Calculated properties

Formula, Symmetry, System, Functional, Remark, Surface energy [J/m2]
Ag4CuAl3, P2/m, "(110) surface, 7.4 Å film", HSE06 hybrid DFT, doubtful: it includes the strain energy of another functional's geometry, 0.79
HgGa4Sb4Te, "R3m, #160", "(11-20) facet, 8.7 Å thin film", DFT-LDA, doubtful: it includes the strain energy of another functional's geometry, 0.52
HfNiGe, Pnma, "(010) surface, 3.8 Å film", HSE06 hybrid DFT, doubtful: it includes the strain energy of another functional's geometry, 1.99
FrNa2P, Pmmn, "(100) surface, 9.9 Å film", r2SCAN meta-GGA, -, 0.38